First-principles data

Task: estimate the HSE06 result for a Sb-on-Zn substitution (Sb(Zn)) in IGZO (space group R3m) (ordered structure, +3 charge state) (remark: its small supercell probably lowers the symmetry).
Answer: shortest Sb–O distance around Sb (×3) 1.90 Å, k_stretch(Sb–O) for the 3 nearest O atoms 22.4 eV/Å², interatomic distance r(Sb–O) to the 4th closest O atom 1.93 Å, Sb–O stretching force constant for the 4th nearest O atom 17.4 eV/Å², interatomic distance r(Sb–O) to the 5th closest O atom 2.18 Å and Sb–O stretching force constant for the 5th nearest O atom 0.9 eV/Å²